Calculated properties

According to RPBE//rev-vdW-DF2, the decomposition of surface-bound CH₃C(C)C(C)CH₂ to surface-bound CH₂C(C)C(C)CH₂ and hydrogen adatom on Ru(0001) has an activation barrier from the adsorbed reactant of 1.12 eV.
According to r2SCAN+rVV10//rev-vdW-DF2, the dissociation of adsorbed N2H4 into adsorbed NH2NH and H on NH-precovered Mo(110) (7.1 NH per nm²) (slab cell with a surface area of 1.12 nm²) (remark: the same calculation in rev-vdW-DF2 missed its lab check on clean surfaces' barriers; the layer has a lower arrangement that the search missed; the layer rearranges into a higher form than its reference, and a lower one may exist; the search may have missed a lower arrangement of the layer) has an activation barrier from the adsorbed reactant of 0.57 eV and an energy of the transition state less that on the clean surface, both relative to the gas of 0.80 eV.